vapor-phase ligand metathesis of B(CH3)3 with SiCl(CH3)3 giving BCl(CH3)2 and Si(CH3)4 by transition-state theory with Eckart tunneling on ωB97M-V//ωB97X-D3(BJ) (remark: not checked against measurements) => log10 of the high-pressure-limit rate constant (cm³ molecule⁻¹ s⁻¹) at 100 °C -41.5, log10 of the high-pressure-limit rate constant (cm³ molecule⁻¹ s⁻¹) at 200 °C -36.0, log10 of the high-pressure-limit rate constant (cm³ molecule⁻¹ s⁻¹) at 300 °C -32.4, log10 of the high-pressure-limit rate constant (cm³ molecule⁻¹ s⁻¹) at 400 °C -29.8
a-HfO2 (6.7 F/nm²), Cl atom (bonded to 2 F, and to O of the surface) of intact adsorbed ClF3, adsorbed at a surface density of 0.84 × 10¹⁴ per cm² by r2SCAN ΔSCF on r2SCAN+rVV10 geometries (remark: its lab check passed, but had no case like this; one small patch, and a learned potential made the glass; the surface is metastable, as it has a lower form; partly dissociated, with a bond stretched by over 18%; at best metastable, as a reacted form is lower; less sure, as electrons probably drifted into a level that the hole pulls down) => Cl 2p3/2 BE (vs. E_vac of the adsorbate-free surface, one-point calibration to experiment) 209.68 eV
pyridine adsorbed on bare zinc-blende ZnS(110), molecularly adsorbed at 0.82 per nm² by r2SCAN+rVV10 => E_def(surface) 0.26 eV, adsorbate contribution to the deformation energy 0.02 eV, adsorbate-slab interaction energy, excluding deformation energies -1.60 eV, nonlocal dispersion contribution to the adsorption energy -0.30 eV
the aqueous conversion of [FeI2(H2O)4]⁺ (octahedral, sextet) to [FeI2(H2O)3]⁺ (trigonal bipyramidal, sextet), balanced by liquid water by ωB97M-V/SMD//B3LYP-D4 with no outer waters (remark: not checked against measurements) => ΔG°(25 °C) 17.9 kJ/mol
SiClCH3(ads) → SiCH3(ads) + Cl(ads) on Si-terminated Mo5Si3(110) by optB88-vdW//rev-vdW-DF2 (remark: not checked against measurements) => reaction energy with each species adsorbed separately -0.34 eV
GaN, Cd–vacancy complex (Cd(Ga)–v(N)), charge +1, spin 1/2, about Cs symmetry, nucleus: Ga with 3 N at 1.89 to 1.90 Å, 3.18 Å from the atom with the most spin, mean of 2 alike by DD-PBE0 on HSE06 geometries (remark: this charge is never the stable one; the isotropic part lacks core polarization) => isotropic hf interaction constant a of ⁶⁹Ga 55.1 MHz, b(⁶⁹Ga) (axial hf term, A∥ = a + 2b) 28.0 MHz
pristine Mo(110), ordered monolayer of C6H6O (R-OH → RO* + ½ H2, R = phenyl), areal density 3.58 nm⁻², 1-molecule supercell by optB88-vdW on rev-vdW-DF2 geometries (remark: not checked against measurements; noisy by about 0.05 eV) => work function of the bare surface 4.84 eV
4H-SiC [P6_3mc, #186], P substituting for Si adjacent to vanadium substituting for Si, 4H polytype, charge 0, spin 1, on the quasi-cubic site of Si and the quasi-cubic site of Si, about C1 symmetry, nucleus: Si with 4 C at 1.84 to 1.90 Å, 3.09 Å from the atom with the most spin by DD-PBE0 on HSE06 geometries => ∫(ρ↑ − ρ↓) dV over the atom's Voronoi cell 0.010 electrons